DFT results

rev-vdW-DF2 gives the reaction Al(N(CH3)2)3* → Al(N(CH3)2)2* + N(CH3)2* on Al-terminated θ-CuAl2(001) precovered with 2.2 Me-amd per nm² (1.83 nm² cell, Me-amd: N,N'-dimethylacetamidinate) (remark: this method missed its lab check on clean surfaces' barriers; the layer rearranges into a higher form than its reference, and a lower one may exist; the layer has a lower arrangement that the search missed) an E_TS − E_IS, with the adsorbed reactant as initial state of 1.19 eV.
RPBE//rev-vdW-DF2 gives HCl* → Cl* + H* on Si-terminated IrSi(011) (b < a < c setting) with 10.2 P/nm² preadsorbed (periodic surface cell of 1.57 square nanometres) (remark: the surface itself rearranges) an E_TS − E_IS, with the adsorbed reactant as initial state of 0.71 eV, a TS energy vs. gas-phase reactant of 0.76 eV and a transition-state destabilisation relative to the clean surface, both energies referenced to the gas (positive = less stable) of 0.54 eV.
rev-vdW-DF2 gives *CH3CO → *CH3C + *O over Ir(100) (remark: this method missed its lab check) an E_TS − E_IS, with the adsorbed reactant as initial state of 0.56 eV.
r2SCAN+rVV10//rev-vdW-DF2 predicts that the surface reaction MoF6_ads → MoF5_ads + F_ads on Mo(321) with 7.2 × 10¹⁴ cm⁻² of preadsorbed CO (periodic surface cell of 1.11 square nanometres) (remark: the same calculation in rev-vdW-DF2 missed its lab check on clean surfaces' barriers; the layer rearranges into a higher form than its reference, and a lower one may exist; an adsorbed state may be short-lived) has an E_TS − E_IS, with the adsorbed reactant as initial state of 0.42 eV.
r2SCAN+rVV10//rev-vdW-DF2 gives the reaction Al(N(CH3)2)(EtCp)* → Al(EtCp)* + N(CH3)2* on Al-terminated Ni2Al3(10-11) (remark: the same calculation in rev-vdW-DF2 missed its lab check) an E_TS − E_IS, with the adsorbed reactant as initial state of 0.78 eV.
r2SCAN+rVV10//rev-vdW-DF2 gives the dissociation of adsorbed COOH into adsorbed CO2 and H on Si/Ti-terminated C54 TiSi2(131) (a < b < c setting) (remark: the same calculation in rev-vdW-DF2 missed its lab check) an E_TS − E_IS, with the adsorbed reactant as initial state of 0.48 eV.
RPBE//rev-vdW-DF2 gives the elementary step CH3CH(CH3)OH* → CH3C(CH3)OH* + H* on Ru(0001) precovered with 1.9 cyclopentadienyl groups per nm² (periodic surface cell of 1.59 square nanometres) (remark: the reactant is unbound in this method, so this means little) an E_TS − E_IS, with the adsorbed reactant as initial state of 1.33 eV.
rev-vdW-DF2 gives the reaction Si3H8* → SiH3SiH2* + SiH3* on Co/Si-terminated CoSi(100) precovered with 3.2 Me-amd per nm² (1.56 nm² cell, Me-amd: N,N'-dimethylacetamidinate) (remark: this method missed its lab check on clean surfaces' barriers; it may split as it lands; the layer has a lower arrangement that the search missed; the barrier may be far too high, as the path may not begin at the reactant's lowest pose; the barrier may be too low, as DFT didn't follow the whole path) an E_TS − E_IS, with the adsorbed reactant as initial state of 1.78 eV.
rev-vdW-DF2 gives loss of one I atom from adsorbed SiClI3 to the surface, forming SiClI2* and I*, on Si-terminated Mo5Si3(110) (remark: this method missed its lab check) an E_TS − E_IS, with the adsorbed reactant as initial state of 1.25 eV and a TS energy vs. gas-phase reactant of -1.27 eV.
optB88-vdW//rev-vdW-DF2 gives the reaction SiH2I2* → SiHI2* + H* on Si-terminated tetragonal MoSi2(112) precovered with 1.8 C6H6 per nm² (1.65 nm² cell) (remark: the same calculation in rev-vdW-DF2 missed its lab check on clean surfaces' barriers) an E_TS − E_IS, with the adsorbed reactant as initial state of 0.37 eV and a TS energy vs. gas-phase reactant of -0.48 eV.
RPBE//rev-vdW-DF2 predicts that the reaction Rh(acac)(cod)* → Rh(cyclo[CCH2CH2CHCHCH2CH2CH])(acac)* + H* on Rh(211) precovered with 11.2 H per nm² (1.78 nm² cell, acac: acetylacetonate, cod: 1,5-cyclooctadiene) (remark: the reactant is unbound in this method, so this means little; the top lies below the separated reactants or products) has an E_TS − E_IS, with the adsorbed reactant as initial state of -0.25 eV.
RPBE//rev-vdW-DF2 predicts that amidinate ligand loss Al(Me-amd)Cl2* → AlCl2* + Me-amd* on mixed Al/Ru-terminated RuAl(110) (Me-amd: N,N'-dimethylacetamidinate) has an E_TS − E_IS, with the adsorbed reactant as initial state of 0.33 eV and a TS energy vs. gas-phase reactant of 0.19 eV.
r2SCAN+rVV10//rev-vdW-DF2 predicts that the reaction Ni(CH2CHCH2)2* → Ni(CH2CHCH2)(CH2CHCH)* + H* on Ni/Si-terminated NiSi(111) precovered with 2.6 Si per nm² (1.16 nm² cell) (remark: the same calculation in rev-vdW-DF2 missed its lab check on clean surfaces' barriers; the barrier may be too low, as DFT didn't follow the whole path) has an E_TS − E_IS, with the adsorbed reactant as initial state of 1.38 eV and a TS energy vs. gas-phase reactant of -0.60 eV.
optB88-vdW//rev-vdW-DF2 gives the decomposition of SiH3CH3* to SiH2CH3* + H* over silicon-terminated Mo3Si(110) with preadsorbed oxygen (17.0 atoms/nm²) (periodic surface cell of 1.35 square nanometres) (remark: the same calculation in rev-vdW-DF2 missed its lab check on clean surfaces' barriers; the surface itself rearranges; the layer rearranges into a lower form than its reference; it may split as it lands; the layer has a lower arrangement that the search missed; counts from the reactant's rearranged layer; the top may be too high, as its layer is in a higher form than the reactant's; the search may have missed a lower arrangement of the layer; may include a further rebuilding of the surface) an E_TS − E_IS, with the adsorbed reactant as initial state of 0.95 eV.
r2SCAN+rVV10//rev-vdW-DF2 gives the reaction cyclo[CH2CH2CHCHCH]* → CpH* + H* on Si-terminated ZrSi2(021) (axes c < a < b) (remark: the same calculation in rev-vdW-DF2 missed its lab check) an E_TS − E_IS, with the adsorbed reactant as initial state of 1.18 eV.
r2SCAN+rVV10//rev-vdW-DF2 predicts that Al(Me-amd)I2(ads) → AlI2(ads) + Me-amd(ads) on Al-terminated NiAl(100) (Me-amd: N,N'-dimethylacetamidinate) (remark: the same calculation in rev-vdW-DF2 missed its lab check; a bond is so stretched that an adsorbate may be little more than its pieces; the surface itself rearranges; only an estimate, as no saddle converged; further bonds break past the saddle) has an E_TS − E_IS, with the adsorbed reactant as initial state of 1.15 eV.
RPBE//rev-vdW-DF2 predicts that the reaction CH3* → CH2* + H* on Al/Rh-terminated RhAl(110) precovered with 7.9 CH3 per nm² (1.01 nm² cell) has an E_TS − E_IS, with the adsorbed reactant as initial state of 0.94 eV, an E_TS − E(separately adsorbed products) of 0.63 eV and a transition-state destabilisation relative to the clean surface, both energies referenced to the gas (positive = less stable) of 1.69 eV.
RPBE//rev-vdW-DF2 gives the reaction CHCHCCCH* → C2H2* + CHCC* on Co/Si-terminated CoSi2(110) (remark: the surface itself rearranges) an E_TS − E_IS, with the adsorbed reactant as initial state of 1.56 eV.
r2SCAN+rVV10//rev-vdW-DF2 predicts that the reaction Hf(HN(CH3)2)Cp(NH)* → HfCp(NH)* + HN(CH3)2* on Hf/N-terminated HfN(100) (remark: the same calculation in rev-vdW-DF2 missed its lab check) has an E_TS − E_IS, with the adsorbed reactant as initial state of 0.07 eV.
optB88-vdW//rev-vdW-DF2 gives the reaction NiCp(NO)* → Ni(NO)* + (Cp)* on Si-terminated NiSi2(111) precovered with 7.8 Cl per nm² (1.15 nm² cell) (remark: the same calculation in rev-vdW-DF2 missed its lab check on clean surfaces' barriers; an adsorbed state may be short-lived; the surface itself rearranges; the layer rearranges into a higher form than its reference, and a lower one may exist; only an estimate, as no saddle converged) an E_TS − E_IS, with the adsorbed reactant as initial state of 0.87 eV.
optB88-vdW//rev-vdW-DF2 predicts that CNH* → CN* + H* on D0₂₃-ZrAl3(110), Al-terminated (remark: the same calculation in rev-vdW-DF2 missed its lab check) has an E_TS − E_IS, with the adsorbed reactant as initial state of 0.92 eV.
rev-vdW-DF2 gives bond scission in CH2* yielding CH* + H* on Si-terminated TaSi2(10-12) after adsorption of an additional 15.7 Si atoms nm⁻² (periodic surface cell of 1.53 square nanometres) (remark: this method missed its lab check on clean surfaces' barriers; the layer has a lower arrangement that the search missed; the barrier may be too high, as the path starts above the reactants' lowest state; the surface itself rearranges; the layer is metastable; only an estimate, as no saddle converged) an E_TS − E_IS, with the adsorbed reactant as initial state of 1.76 eV and a transition-state destabilisation relative to the clean surface, both energies referenced to the gas (positive = less stable) of 0.51 eV.
r2SCAN+rVV10//rev-vdW-DF2 gives the reaction Cu(P(CH3)3)(Cp)* → Cu(cyclo[CCHCHCHCH])(P(CH3)3)* + H* on Al/Cu-terminated η2-CuAl(001) (axes b < c < a) (remark: the same calculation in rev-vdW-DF2 missed its lab check) an E_TS − E_IS, with the adsorbed reactant as initial state of 1.16 eV and a TS energy vs. gas-phase reactant of -0.88 eV.
r2SCAN+rVV10//rev-vdW-DF2 predicts that the transfer of one chlorine atom from AlCl3* to the surface, leaving AlCl2*, on IrAl(110) (Al/Ir-terminated, 2.9 preadsorbed CH2CHCH2/nm²) (periodic surface cell of 1.02 square nanometres) (remark: the same calculation in rev-vdW-DF2 missed its lab check on clean surfaces' barriers; the saddle has no imaginary mode on a rigid slab) has an E_TS − E_IS, with the adsorbed reactant as initial state of 0.57 eV and a TS energy vs. gas-phase reactant of -2.25 eV.